| crystal | case | method | electron work function [eV] |
|---|---|---|---|
| Nb2WMo2S10 | vanadium substitutional on molybdenum (site 2 of 2) in a sheet, 1/4 substitution | hybrid DFT (HSE06) | 6.1 |